{"formula": "hydroxylated monoclinic HfO2(-111) surface with 2.3 terminal and 2.3 bridging OH groups per nm²", "case": "reaction MoO2Cl2 → MoO2Cl* + Cl* at a full inhibitor layer of butanethiol (bound by BuSH + OH* → C4H9S* + H2O; 3.8 per nm²), less one molecule per cell,, 1.31 nm² supercell, gas pressure 10 Pa", "xc": "transition-state theory on optB88-vdW//r²SCAN+rVV10", "remark": "not checked against measurements; in the adsorbed product the ligand only bridges to the surface; the product can fall back, so it assumes a further step that takes 1 s; with estimated vibrations", "lg(r_net / s⁻¹) per site, competing pathways excluded, T = 250 °C": -1.4, "lg(r_net / s⁻¹) per site, competing pathways excluded, T = 400 °C": -1.5, "lg(r_net / s⁻¹) per site, competing pathways excluded, T = 550 °C": -3.5}